First-principles data

DFT-r2SCAN predicts that Ge_S (site 1 of 3) in 6H-ZnS (P6₃mc) (site fraction 1/24) has a lattice constant a of 3.803 Å, a lattice constant c of 18.89 Å, a mean distance from the doped site to its 4 nearest neighbours of 2.445 Å and a change in volume per atom of 0.777 %.
DFT-PBEsol gives Hf₃NbCN₂(100) (Imm2) (11.1 Å thick film) a work function of 3.19 eV.
DFT-HSE06 predicts that Mg_Sc (site 3 of 3) in Sc₃InAl₃N₇ (Cm) (site fraction 1/9) has a calculated widest gap near the Fermi level of 2.813 eV and a calculated gap between filled and empty levels of 0.000 eV.
DFT-PBEsol predicts that SrAcFeO₄ (I4mm) has a density of states within about 0.4 eV of the Fermi level of 0.340 states/eV per atom, a spin polarisation near the Fermi level of -43.77 % and a largest spin moment on one atom of 2.863 μB.